Calculated properties

Task: estimate the DFT (PBEsol) result for interstitial O solute at the asymmetric 52.2° Σ75 (3 -4 0)/(2 -11 10) boundary in fcc Rh (site ranked 2 of 164 from the most stable by a learned potential, 0.92 solute atoms per nm²) (remark: not checked against measurements; the solute changed the boundary's structure).
Answer: energy of segregation from the most favorable bulk Rh site (negative for exothermic segregation) -1.88 eV

Q: What does r2SCAN + transition-state theory with a kT/h prefactor give for near-interfacial V_O in an amorphous Al2O3/InGaZnO4 bilayer, both layers amorphous (2.0 Å into the amorphous Al2O3 from interface 1, total charge +1, reaction: H in the O vacancy → the vacancy + H on a nearby anion) (remark: one path at one site in one model; the products have a lower arrangement; not checked against measurements)?
A: The log10 kr (s⁻¹, ZPE-corrected, T = 125 °C) is 4.1 and the log10 kr (s⁻¹, ZPE-corrected, T = 400 °C) is 8.0.

Task: estimate the RPBE//r2SCAN+rVV10 result for the reaction Ru(tmm)(CO)3 → Ru(CO)3* + tmm* (Ru(tmm)(CO)3 = tricarbonyl(trimethylenemethane)ruthenium) on bare W(110) (1.13 nm² cell) (remark: not checked against measurements).
Answer: reaction energy from the separated reactants to the adsorbed products, with the surface annealed -2.88 eV

Q: What does DFT (r2SCAN) give for C on Si's site next to P on Si's site in β-Si3N4 (P63/m) (charge -3, C1 symmetry, atom: the defect's P, with 3 N and 1 C as neighbours) (remark: the defect has a further local mode, which wasn't calculated; further local modes may be missing)?
A: The on-site force constant along the stiffest axis (all other atoms fixed) is 69.0 eV/Å², the self-force constant along the middle principal axis with the rest of the lattice frozen is 41.0 eV/Å² and the self-force constant along the softest principal axis with the rest of the lattice frozen is 28.8 eV/Å².